TaNi4Al5 (P4/mmm), (110)-oriented surface, 4.0 Å film; DFT-r2SCAN; mean distance to the nearest neighbour: 2.461 Å; distance between the film's outermost nuclei: 2.184 Å; shortest distance between two atoms: 2.418 Å
Au8AgIn2 (Immm), (001)-oriented surface, 17.7 Å film; DFT-r2SCAN; mean distance to the nearest neighbour: 2.818 Å; distance between the film's outermost nuclei: 15.98 Å; shortest distance between two atoms: 2.779 Å
CuIn5 (I4/mcm), (100)-oriented surface, 3.5 Å film; DFT-r2SCAN; mean distance to the nearest neighbour: 2.763 Å; distance between the film's outermost nuclei: 1.680 Å; shortest distance between two atoms: 2.745 Å
TiNiCu2, (001)-cut slab, about 10 Å thick ({001} on the underlying tetragonal axes), with Ag for the outermost Cu; DFT-PBEsol; mean distance to the nearest neighbour: 2.565 Å; height between the outermost atoms: 9.999 Å; distance from a replaced site to the nearest atom of the rest of the film: 2.835 Å
cubic Ca2Sn (Fm-3m), (110) surface, 10.6 Å film; DFT-r2SCAN; mean distance to the nearest neighbour: 3.198 Å; distance between the film's outermost nuclei: 7.836 Å; shortest distance between two atoms: 3.183 Å
ScZr2Co, (100)-cut slab, about 9 Å thick (on the ordered crystal's own axes), with Ni for the outermost Co; DFT-PBEsol; mean distance to the nearest neighbour: 2.484 Å; height between the outermost atoms: 8.068 Å; distance from a replaced site to the nearest atom of the rest of the film: 2.552 Å
Ti2As (I4/mmm), (001) surface, 14.1 Å film; DFT-r2SCAN; mean distance to the nearest neighbour: 2.606 Å; distance between the film's outermost nuclei: 11.53 Å; shortest distance between two atoms: 2.597 Å
body-centered cubic Au, (311)-oriented surface, 6.4 Å film; DFT-r2SCAN; mean distance to the nearest neighbour: 2.762 Å; distance between the film's outermost nuclei: 4.739 Å; shortest distance between two atoms: 2.757 Å